Calculated properties

formula  system  method  remark  200 °C forward rate constant, log10(k/s⁻¹)  300 °C forward rate constant, log10(k/s⁻¹)  400 °C forward rate constant, log10(k/s⁻¹)  log10(k_rev/s⁻¹) at 300 °C, per site at unit coverages
the reaction SiH3CH3* → CH3* + SiH3* on Si-terminated PtSi(011) (axes b < a < c) precovered with 6.3 Cl per nm²  1.58 nm² cell  harmonic transition-state theory on optB88-vdW//rev-vdW-DF2  the same calculation in rev-vdW-DF2 missed its lab check on clean surfaces' barriers; the surface itself rearranges; only an estimate, as no saddle converged  -13.0  -9.0  -6.1  -3.7